Simulation summary

| formula | space group | functional | computed bandgap energy [eV] |
|---|---|---|---|
| ScIBr2 | C2/m | HSE | 3.49 |
| CsNb3Te3 | P6_3/m | r2SCAN+rVV10 | 0.00 |
| CsPd2F5 | Imma | r²SCAN | 0.94 |
| Cs2PdI5 | P4/mmm | HSE | 0.15 |